hybrid DFT (HSE06) predicts that NaBiNiWO6 in P21, No. 4 has a computed smallest valence-to-conduction band separation at the same k-point of 3.85 eV, a crystal density of 8.04 g/cm^3 and a formation energy with respect to competing phases of 42 meV/atom.

hybrid DFT (HSE06) predicts that AgMnO4 (silver permanganate) in I41/a, No. 88 has a computed smallest valence-to-conduction band separation at the same k-point of 1.84 eV and a computed band gap with SOC of 1.36 eV.

hybrid DFT (HSE06) predicts that Sr6HfO8 in Fm-3m, No. 225 has a computed smallest valence-to-conduction band separation at the same k-point of 5.12 eV and a computed band gap with SOC of 5.08 eV.

hybrid DFT (HSE06) predicts that LaAlN2 in I-42d, No. 122 has a computed smallest valence-to-conduction band separation at the same k-point of 3.43 eV, a computed band gap with SOC of 3.19 eV, a crystal density of 5.76 g/cm^3 and a formation energy with respect to competing phases of 179 meV/atom.

hybrid DFT (HSE06) gives ordered Ta0.5Nb0.5S2 in Pm, No. 6 a computed smallest valence-to-conduction band separation at the same k-point of 0.65 eV.

hybrid DFT (HSE06) gives La2YO4Br in P4/mmm, No. 123 a computed smallest valence-to-conduction band separation at the same k-point of 4.26 eV.

hybrid DFT (HSE06) predicts that CaTe2O5 in P21/c has a computed smallest valence-to-conduction band separation at the same k-point of 4.82 eV.

hybrid DFT (HSE06) gives CdZnGeSiN4 in I-4, No. 82 a computed smallest valence-to-conduction band separation at the same k-point of 3.42 eV.